Calculated properties

compound; case; functional; remark; result
aqueous cleavage of the Si-Si bond of SiF3-SiH2PH2 (a cluster model of phosphorus-doped silicon) by OH⁻; 3 further explicit waters, etchant at 1 mol/L, associative path; r2SCAN-D4/SMD//B3LYP-D4; "this method missed its lab check; the change with temperature is unreliable"; base-10 logarithm of the per-bond Eyring rate in s⁻¹ at 80 °C and an etchant concentration of 1 mol L⁻¹ 3.3
zinc-blende ZnS; Ni_Zn, with the pure elements as reservoirs; r2SCAN with HSE06 band edges; not checked against measurements; "E_form (EF at midgap) 1.42 eV; favoured charge state with the Fermi energy at the middle of the band gap 0.00 e"